Q: What does r2SCAN give for TiSi6C7 (space group R3m) (remark: without LO-TO splitting)?
A: The highest optical phonon frequency at Γ is 931 cm-1.

Q: What does PBEsol give for Ti2TaNbCu8 (space group C2/m) (-1% biaxial strain in the (010) plane) (remark: without LO-TO splitting)?
A: The highest optical phonon frequency at Γ is 310 cm-1.